Calculated properties

Task: estimate the r2SCAN result for CsLiWO4 in I-4.
Answer: net spin moment 0.0 Bohr magnetons per atom

Task: estimate the r2SCAN result for H at an interstitial site in CaNi4B in P6/mmm.
Answer: single-atom hydrogen binding energy in the host 0.51 eV, volume occupied by a single inserted H atom 2.7 Å³ and change in total magnetic moment of the cell on adding one H atom 0.00 μB

Q: What does an independent-particle absorption spectrum (r²SCAN, shifted to HSE06's gap) give for ordered Cs0.5K0.5MgF3 in Fm-3m (gap: HSE06, wavelength: 589, thickness: 500)?
A: The calculated absorption onset relative to the band gap is 0.02 eV, the RI at 589 nm is 1.49 and the double refraction for 589 nm light is 0.000.

Task: estimate the r2SCAN result for SrPd in Cmcm.
Answer: G 21 GPa and Young's modulus 54 GPa

Q: What does r2SCAN give for 6H hexagonal perovskite Ba3SrTa2O9?
A: The electron self-trapping energy is 0.79 eV, the electron polaron level depth (E_CBM − ε_pol) is 2.02 eV and the depth of the self-trapped electron level on Ta is 2.02 eV.

Q: What does PBEsol give for KBi2CuS4 in P2/m?
A: The calculated lowest direct bandgap is 0.50 eV.

Task: estimate the HSE (33% exact exchange) result for SnS, doped with 10^20.11 cm⁻³ Na, grown at 500 °C with anion share 1.
Answer: acceptor level measured from the valence-band edge 0.00140 eV

Q: What does BEEF-vdW give for BaBe2Se3 in Cmcm (compare: mixture)?
A: The BEEF-vdW formation energy is -1.193 eV atom⁻¹, the formation energy uncertainty from the BEEF-vdW ensemble is 0.135 eV atom⁻¹, the ensemble spread of the energy of decomposition into competing phases is 34 meV/atom and the share of ensemble functionals that energetically favor it over the mixture of competing phases is 11 %.